[DFT (r2SCAN)] Ba3Pt2ZrO9 (space group P63/mmc), at 600 K: frequency below which heat is carried in 100 nm grains (50%) = 69 cm-1, frequency below which heat is carried in 100 nm grains (90%) = 311 cm-1
[DFT (r2SCAN)] FeSi4P4 (space group P1): mean on site force constant (Fe) = 287 N/m, mean on site force constant (Si) = 222 N/m, mean on site force constant (P) = 235 N/m
[r²SCAN+U] ZnCo2SbO6 (space group P1): rms displacement at 298 K (Zn, a) = 0.077 Å, rms displacement at 298 K (Zn, b) = 0.077 Å, rms displacement at 298 K (Zn, c) = 0.087 Å, rms displacement at 298 K (Co, a) = 0.066 Å, rms displacement at 298 K (Co, b) = 0.065 Å, rms displacement at 298 K (Co, c) = 0.072 Å
[DFT (r2SCAN)] Mg2GaVO6 (space group R3), at 300 K: lattice thermal conductivity = 4.0 W/(m K), isotopically pure lattice thermal conductivity = 4.0 W/(m K), lattice thermal conductivity in 100 nm grains = 3.1 W/(m K), lattice thermal diffusivity = 1.3 mm²/s, isochoric heat capacity = 3.03 MJ/(m³ K), heat capacity weighted anharmonic linewidth percent of frequency = 2.6
[r²SCAN+U] LuFe2O4 (space group Pm) (remark: has imaginary modes): most imaginary phonon frequency = -31 cm-1, highest phonon frequency = 722 cm-1
[DFT (r2SCAN)] Mo2Ga2C (space group P63/mmc): thermal pressure at 300 K (a) = 3.5 MPa/K, thermal pressure at 300 K (b) = 3.5 MPa/K, thermal pressure at 300 K (c) = 4.2 MPa/K
[r²SCAN+U + spin-orbit coupling] CaNiO3 (space group P63mc): undoped Seebeck coefficient with scattering by density of states (900 K) = 902 μV/K
[DFT (r2SCAN)] B2 RhAl (space group Pm-3m): vibrational free energy (50 K) = 44 meV/atom, vibrational free energy (100 K) = 43 meV/atom, vibrational free energy (200 K) = 31 meV/atom, vibrational free energy (298 K) = 10 meV/atom, vibrational free energy (600 K) = -95 meV/atom, vibrational free energy (1000 K) = -293 meV/atom
[DFT (r2SCAN)] MgInAlF6 (space group P312) (remark: signs depend on the cell's orientation): electrons' part of the Pockels coefficient (r22) = -0.29 pm/V, electrons' part of the Pockels coefficient (r41) = 0.00 pm/V
[r²SCAN+rVV10] Cu2SiTe3 (space group Cc), at 300 K: lattice thermal conductivity (a) = 7.2 W/(m K), lattice thermal conductivity (b) = 6.8 W/(m K), lattice thermal conductivity (c) = 7.0 W/(m K)
[HSE06 + spin-orbit coupling] Lu3BiO3 (space group C2/m), electrons in the conduction band: Seebeck coefficient at 600 K (doping 1e+18 per cm³) = 400 μV/K, Seebeck coefficient at 600 K (doping 1e+19 per cm³) = -102 μV/K, Seebeck coefficient at 600 K (doping 1e+20 per cm³) = -333 μV/K, Seebeck coefficient at 600 K (doping 1e+21 per cm³) = -138 μV/K
[DFT (r2SCAN)] Cs2CaF4 (space group I4/mmm): highest polar longitudinal frequency = 443 cm-1
[r²SCAN+rVV10] Al2SnTe (space group I-42d), at 300 K: frequency below which heat is carried in 100 nm grains (50%) = 62 cm-1, frequency below which heat is carried in 100 nm grains (90%) = 97 cm-1
[DFT (r2SCAN)] half-Heusler TiRhSb (space group F-43m): highest polar longitudinal frequency = 279 cm-1
[r²SCAN and r²SCAN+rVV10] AcCl3 (space group P63/m): electronic permittivity = 3.27, ionic permittivity = 4.42, refractive index = 1.81, birefringence = 0.063, reflectance below the gap = 0.083, electronic polarisability = 11.7 Å³ per formula unit
[r²SCAN+rVV10] CrMo2Se4S2 (space group Pc), at 600 K (remark: metallic, and in good metals electrons carry most of the heat; the lattice part leaves out scattering by electrons, so may be too high): lattice thermal conductivity within one 100 nm grain (a) = 0.42 W/(m K), lattice thermal conductivity within one 100 nm grain (b) = 14 W/(m K), lattice thermal conductivity within one 100 nm grain (c) = 13 W/(m K)